DFT results

- ScZrRhZn (F-43m): DFT (r2SCAN) Sc 3d contribution to N(EF) in states per eV per Sc atom 0.56, Zr 4d contribution to N(EF) in states per eV per Zr atom 1.03, Rh 4d contribution to N(EF) in states per eV per Rh atom 0.37, Zn 3d contribution to N(EF) in states per eV per Zn atom 0.014